First-principles data

Crystal  Space group  System  Functional  Remark  Result
WSe₂ (monolayer)  -  one impact of a neutral 50 eV Ar atom, incident along the normal, aimed at a point 0.1 Å from the middle of the widest gap between the top atoms, on a line that passes 1.81 Å from Se at the top and 1.94 Å from Se at the top, slab at 0 K  r²SCAN molecular dynamics  not checked against measurements; one trajectory, not a mean  kinetic energy of the transmitted Ar 25.51 eV; share of its energy that the transmitted Ar keeps 51.0 %; exit angle of the transmitted Ar (from the normal) 1 degrees; scattering angle of the transmitted Ar (from its incident direction) 1 degrees
diamond cubic elemental silicon  Fd-3m  C-Fe pair (C_Si–Feᵢ), net spin 3 μB at charge +1 and 2 μB at charge 0, in a metastable form at charge 0  r2SCAN  the pair isn't bound at some charges; such barriers missed their lab check, and real ones can be far lower  Marcus barrier height for electron trapping at the defect with charge +1 0.09 eV; ΔE_b for h⁺ capture (Marcus), initial charge state 0 0.33 eV
reaction H2* → 2 H* on Al/Rh-terminated RhAl(110) precovered with 15.8 Al per nm²  -  1.01 nm² cell  harmonic transition-state theory on r²SCAN+rVV10//rev-vdW-DF2  the same calculation in rev-vdW-DF2 missed its lab check on clean surfaces' barriers; the surface itself rearranges  log10(k_1/s⁻¹), forward step, T = 200 °C 0.6; log10(k_1/s⁻¹), forward step, T = 300 °C 2.1; log10(k_1/s⁻¹), forward step, T = 400 °C 3.2; log10 of the site-normalized backward rate constant in s⁻¹ at unit coverages, 300 °C 5.3; log₁₀ of the surface reaction probability per collision from the gas phase at 300 °C -9.4
amorphous Ga₂O₃ (a-Ga₂O₃)  -  O atom (bonded to 3 Ga; 3.92 Å from the defect) at an O vacancy (charge 0; the missing O was bonded to 3 Ga; nearest metals Ga at 2.1 Å, Ga at 2.1 Å, Ga at 2.3 Å, Ga at 3.0 Å and Ga at 3.2 Å)  LAK on r²SCAN geometries  such values missed their lab check; a learned potential made the glass  ¹⁷O QCC (C_Q) 5.68 MHz
adsorbed SiHCl₂ on NiSi(111) (mixed Ni/Si termination, PF₃ precoverage 2.6 nm⁻²)  -  1.16 nm² cell  RPBE//rev-vdW-DF2  the same calculation in rev-vdW-DF2 missed its lab check on clean surfaces  formation energy (gas-phase references: HCl, SiH₄, H₂) -1.27 eV; adsorption energy penalty vs. the clean surface (positive = weaker binding) 0.63 eV
CH₃C(C)O(ads) → CH₃CC(ads) + O(ads) on RhSi(011) (MnP structure, b < a < c), Si termination, Si precoverage 15.2 nm⁻²  -  1.58 nm² cell  r²SCAN+rVV10//rev-vdW-DF2  not checked against measurements; the surface itself rearranges  reaction energy relative to isolated adsorbed species, without coadsorbate interactions -0.78 eV
product complex of the vapor-phase ligand redistribution Ta(CH₃)₃Cl₂ + AlCl₃ → Ta(CH₃)₂Cl₃ + Al(CH₃)Cl₂  -  singlet  ωB97X-D3(BJ)  -  ΔS with respect to the free reactants at 298 K and 1 bar -159.5 J/(mol K); d(Ta–Cl) of the additional bond between the reactants 2.72 Å; order of the additional tantalum-chlorine bond between the two reacting species from Mayer analysis 0.39; d(Cl–Al) of the additional bond between the reactants 2.29 Å; order of the additional chlorine-aluminum bond between the two reacting species from Mayer analysis 0.64; Σq_Hirshfeld (atoms of reactant 1) 0.09 e
AlSb (F-43m) at a substitutional Ge doping level of 2.7×10²⁰ cm⁻³ (Sb-site dopant fraction x = 1.56%)  -  periodic array of neutral dopants, at the undoped r2SCAN+rVV10 lattice, no spin-orbit coupling  r2SCAN  not checked against measurements  ΔE_VBM (doped minus undoped, host cores aligned) 0.045 eV; VBM spectral weight 98 %; atom-projected weight of Ge at the valence band edge E_V 2.3 %; change in CBM energy due to doping, with the host atom cores as reference 0.023 eV; spectral weight retained by the conduction band edge 100 %; Ge character of the CBM 0.3 %
O interstitial defect in the vicinity of the orthorhombic Hf₀.₅Zr₀.₅O₂(100)/a-SiO₂ interface  -  0.1 Å into the orthorhombic Hf0.5Zr0.5O2 from interface 1, bonded to 2 Hf + 1 Zr at charge +1, bonded to 1 Hf + 1 Si + 1 Zr at charge -2  HSE06  one site in one model; the defect moves or rebonds away from this site  total spin magnetization in charge state +1 1 μB; shortest bond length of the O atom, to Hf, charge state +1 2.025 Å; IAO partial charge on O (charge state +1) -0.81 e; Hirshfeld spin moment of the O atom carrying the most spin, charge state +1 0.62 μB
gaseous InMeBr  -  name: bromo(methyl)indium  binary-encounter-Bethe (BEB) theory on G0W0 levels//ωB97X-D3(BJ)  not checked against measurements  total electron ionization cross section at 50 eV 12.1 Å²; total electron ionization cross section at 70 eV 12.4 Å²; total electron ionization cross section at 100 eV 11.8 Å²; total electron ionization cross section at 200 eV 9.20 Å²; total electron ionization cross section at 500 eV 5.42 Å²; total electron ionization cross section at 1000 eV 3.31 Å²
indium gallium oxide (amorphous, 1 In per 1 Ga)  -  Ga atom (bonded to 4 O; 3.65 Å from the defect) at interstitial H (charge +1; as a hydroxyl; nearest metals Ga at 2.5 Å, In at 2.6 Å, Ga at 2.6 Å, Ga at 2.7 Å and In at 2.8 Å)  HSE06 on r²SCAN geometries  such values missed their lab check; a learned potential made the glass; includes a lasting rearrangement of the glass  C_Q(⁷¹Ga) -8.7 MHz
hydroxylated α-Al₂O₃(0001) slab carrying 15.3 bridging OH groups per square nanometer of surface  -  O atom (in C6H14AlO2; bonded to C and Al; accepting an H bond from O; one of 2 alike) of the adsorbed product of the step O-H* + Al(OiPr)3 → O-Al(OiPr)2* + iPrOH, coverage 0.73 per nm²  r²SCAN on r²SCAN+rVV10 geometries  the product may have lower forms  Bader effective charge of oxygen in the ground state -1.38 e; atoms-in-molecules (AIM) charge on O with the core vacancy present and its charge counted -0.78 e; increase in the adsorbate's Bader electron population with the core hole (an overestimate of the charge transfer) 0.13
Ru-doped Σ7 (321)[-111] symmetric tilt grain boundary of bcc Mo  -  1.08 solute atoms per nm²  PBEsol  the same calculation in r2SCAN missed its lab check  solute segregation energy from its most stable site in bulk Mo to the most favourable segregation site (negative for exothermic segregation) -0.93 eV
ZnO:Ge (P63mc, [Ge] = 1.2×10²¹ cm⁻³, 2.78% of Zn sites)  -  periodic array of neutral dopants, at the undoped r2SCAN lattice, site symmetry 3m  r2SCAN  not checked against measurements; another form is close in energy, and other methods may prefer it  c-axis lattice strain upon cell relaxation 0.450 %; fractional change in lattice spacing normal to c if the supercell were relaxed 0.177 %; relative change in lattice parameter per unit dopant concentration 2.28 Å^3; calculated band gap change due to dopant-induced lattice strain alone -0.015 eV
zinc blende gallium(III) arsenide  F-43m  interstitial Ti atom (Tiᵢ), charge +2, spin 1, about C3v symmetry, nucleus: Ga with 4 As at 2.38 to 2.56 Å and 1 Ti at 2.66 Å, 2.66 Å from the atom with the most spin, mean of 3 alike  DD-PBE0 on HSE06 geometries  -  Voronoi spin population of the atom 0.029 electrons
short-circuited Cr(001)/BaTiO₃(001)/Cr(001) capacitor with a tetragonal P4mm film  -  16 cation planes thick, ending in TiO2 below and BaO above, bcc Cr strained to fit the film, abrupt single-domain model, polarized away from the top interface, reached by spontaneous reversal from the opposite polarity  RPBE on r²SCAN+rVV10 geometries  not checked against measurements; carriers spilled into the film in r2SCAN+rVV10, so barriers and fields reflect a pinned band edge, not the interface  out-of-plane E-field in the film (negative if depolarizing) 1.7 MV/cm
WO₃ (tungstic oxide)  P2₁/c  Ir replacing W (IrW)  DD-RSH-CAM  -  nearest-neighbour distance d_NN of Ir (neighbour: O), charge +2 1.75 Å; Ir off-site displacement, q = +2 0.22 Å; nearest-neighbour distance d_NN of Ir (neighbour: O), charge +1 1.75 Å; Ir off-site displacement, q = +1 0.21 Å; nearest-neighbour distance d_NN of Ir (neighbour: O), charge 0 1.77 Å; Ir off-site displacement, q = 0 0.20 Å
polar orthorhombic HfO₂ (space group 29) with cation-site Y at 6.25% and compensating O vacancies on 1.56% of the O sublattice  -  clamped to the polar phase's (111) plane at +1% biaxial strain, in its own lowest orientation, one quasi-random Hf30Y2O63 cell  r2SCAN  not checked against measurements  short lattice constant of the pseudocubic cell 5.068 Å; intermediate pseudocubic lattice parameter 5.109 Å; longest edge of the pseudocubic cell 5.280 Å
ZrO₂(-111) (monoclinic), fluorinated, 18.0 F per nm²  -  etch step HCl(g) → Cl (on 1 Zr) + H (on 1 O), with the surface's Zr-F, Zr-F and Zr-F formed, and F-Zr, Zr-F and Zr-F parted (HCl splitting its H-Cl bond, starting over Zr and O), 1.33 nm² cell  HSE06-D3(BJ)//r²SCAN+rVV10  the saddle covers only a later part of the step; the surface is metastable, as it has a lower form  calculated HOMO–LUMO gap of the thin slab at the transition state, including surface states 5.00 eV
amorphous 3:2:1 indium-gallium-zinc oxide  -  Zn atom (bonded to 4 O and 1 H; to 4 O without the defect; 2.08 Å from the defect) at interstitial H (charge -1; as H on metal; nearest metals In at 1.8 Å, Zn at 2.1 Å, Ga at 2.7 Å, Zn at 3.1 Å and Ga at 3.5 Å)  HSE06 on r²SCAN geometries  such values missed their lab check; a learned potential made the glass; usually not the lowest form at this charge  ⁶⁷Zn quadrupolar coupling constant C_Q 23.9 MHz
bare (111) surface of cubic bixbyite Y₂O₃  -  surface Y atom (bonded to 5 O, and to S of the adsorbate; 0.9 Å below the adsorbate-free surface's top heavy atom; one of 3 alike) beside reacted EtSH (split into C2H5S (on Y) and H (on O)), coverage 0.52 per nm²  HSE06 ΔSCF on r²SCAN+rVV10 geometries  its lab check passed, but had no case like this; other products may be lower; less sure for a transition metal in a compound  E_B(Y 3d5/2) − E_B(substrate Y 3d5/2) 0.15 eV
H diffusion along the coincidence interface of Ir(111) with O-terminated α-quartz SiO2(0001)  -  matched at 13:4 surface cells, rotated by 13.9°, SiO2 strained by -0.4% and -0.4%  RPBE  the same calculation in r2SCAN missed its lab check; an idealized interface  E(substitutional H) − E(most stable H state there) 0.95 eV; energy of the H interstitial relative to the lowest-energy H configuration there 0.00 eV
SiF4 adsorbed on Pt(111)  -  -  detailed balance with unit sticking on rev-vdW-DF2  this method missed its lab check on binding energies  desorption rate constant at 200 °C, log10(k/s⁻¹) 13.0; desorption rate constant at 300 °C, log10(k/s⁻¹) 13.2; desorption rate constant at 400 °C, log10(k/s⁻¹) 13.3
InP (110) surface, no adsorbates  -  etch step (*F)(*P)(*PF)2InF2 → the surface without it + InF3(g) (InF3 leaving; once the site has reacted with 3 F2), 1.47 nm² cell  HSE06-D3(BJ)//r²SCAN+rVV10  not checked against measurements; it's only for a move to another site; other bonds change too  energy change of the surface reaction up to the adsorbed products, without desorption 0.47 eV